Crystal & Space group & Case & Functional & Remark & Result \\
\hline
K$_{2}$Br$_{3}$ & R$\bar{3}$c & under 2 GPa pressure & r2SCAN meta-GGA & doubtful & density of states within about 0.2 eV of the Fermi level 0.677 states/eV per atom \\
Al$_{2}$TaZr$_{3}$C$_{2}$ & P3m1 & [0001] axis strained uniaxially by -1.5% & DFT (PBE) & - & density of states within about 0.2 eV of the Fermi level 0.362 states/eV per atom; energy relative to the unstrained cell 2.298 meV/atom; uniaxial stress, positive in tension -2.921 GPa \\
MoTaS$_{3}$Se & P3m1 & - & r2SCAN+rVV10 & - & density of states within about 0.2 eV of the Fermi level 0.392 states/eV per atom \\
rutile GeO$_{2}$ & P4$_{2}$/mnm & - & RPBE & - & electron effective mass 0.16 m_e \\